DFT results

With rev-vdW-DF2, we obtain for cyclo[CCHCHCHCH] adsorbed on Ni/Si-terminated NiSi(010) (axes b < a < c) a shortest bond from adsorbate C to surface Si of 1.91 Å, a shortest bond from adsorbate C to surface Ni of 2.26 Å, a longest C-C bond length within the adsorbate of 1.50 Å and a C-H bond length within the adsorbate of 1.09 Å.